First-principles data

SevenNet-0 (machine-learned potential) predicts that Pb4Hg2Se2TeS3 [C2] (remark: doubtful: it relaxed to a cell whose proportions differ from the given one's by over 8%) has a ΔEf of -0.29 eV/atom. r2SCAN meta-GGA gives Cd4Se3Te [Pmmm] a ΔEf of -0.58 eV/atom. SCAN+rVV10 gives fluorite-type GeO2 a ΔEf of -1.19 eV/atom. Experiment gives GeO2 (phase not stated) a formation enthalpy of -580 kJ/mol (298 K). WC predicts that Au2Ge2BiSb [Pm] (remark: doubtful: it includes the strain energy of another functional's geometry) has a ΔEf of 0.02 eV/atom. PET-MAD-S 1.6 (machine-learned potential) predicts that Rb2NbSeBrCl4 [I4mm] has a ΔEf of -1.75 eV/atom. SCAN+rVV10 gives Mg2ScWSO5 [P1] (remark: doubtful: it includes the strain energy of another functional's geometry) a ΔEf of -2.59 eV/atom. r²SCAN+rVV10 gives Li2Pd3O4 [Immm] a ΔEf of -1.07 eV/atom. HSE06 hybrid DFT gives Cu3Rh2 [R-3m] (remark: doubtful: it includes the strain energy of another functional's geometry) a ΔEf of 0.21 eV/atom. r²SCAN+SOC predicts that BiCu3Te4 [I4/mmm] has a ΔEf of 0.12 eV/atom. DFT-LDA gives Ni2CoPt6Cd3 [C2/m] (remark: doubtful: it includes the strain energy of another functional's geometry) a ΔEf of -0.07 eV/atom. GGA-PBEsol gives Zn2BeMgS4 [P3m1] a ΔEf of -0.99 eV/atom. GGA-PBEsol gives SrMg5 [P6/mmm] a ΔEf of -0.05 eV/atom.